r²SCAN predicts that Zr segregant at the Σ11 (113)[1-10] STGB in fcc Al (Al substitutional site, 2.5 Å off the boundary plane, 1 solute/0.93 nm²) (remark: this method missed its lab check; may depend on the cell's size) has a segregation energy relative to a substitutional site in bulk Al (negative = favorable segregation) of -0.09 eV.